DFT results

crystal  system  theory  remark  mean linear lattice strain if the cell were freed [%]  lattice strain along c if the cell were freed [%]  lattice strain perpendicular to c if the cell were freed [%]  linear lattice strain per dopant density [Å³]  calculated change in the band gap from the dopants' lattice strain alone [eV]
rutile GeO₂:H (P42/mnm) with H_O on 3.12% of O sites, 2.2×10²¹ cm⁻³  periodic dopants in charge state q = 0, undoped lattice parameters from r2SCAN  DFT (r2SCAN)  not checked against measurements  0.485  0.340  0.557  2.17  -0.188